Computed values

Task: estimate the r2SCAN result for Al4PAs3 (R3m, #160).
Answer: mean electron effective mass 0.32 m_e

Q: What does mBJ give for LaGe2NbO8 (I-4m2, #119) (remark: doubtful)?
A: The mean electron effective mass is 4.56 m_e.

Task: estimate the r2SCAN+SOC result for Ca2SrI6 (P-62m, #189).
Answer: mean electron effective mass 0.60 m_e

Task: estimate the PBEsol result for LuCuOS (Cmme).
Answer: mean electron effective mass 0.55 m_e